Computed values

Formula  System  Theory  Remark  Shortest Cl-Al distance [Å]  Bader charge of the Cl solute [e]  Expansion normal to the boundary, relative to the clean one [Å]
Cl substituting for Al at the Σ5 (310)[001] symmetric tilt grain boundary in θ-CuAl2  2.2 solute atoms per nm²  r2SCAN  may include another fault beside the boundary  2.47  -1.08  0.03